A surface Hf atom (bonded to 6 O, and to O of the adsorbate; 3.0 Å below the adsorbate-free surface's top heavy atom) beside intact adsorbed SiMe3(OH) on non-crystalline HfO2 carrying 6.7 OH per nm² of surface (coverage 0.84 per nm²) was studied in PBEsol ΔSCF on r²SCAN+rVV10 geometries (remark: its lab check passed, but had no case like this; one small patch, and a learned potential made the glass; its calibration, in a metal, may not carry over; less sure for a transition metal in a compound), where its Hf 4f7/2 core ionization energy (relative to the vacuum level of the surface with no adsorbate, calibrated using one experimental peak) equals 20.59 eV.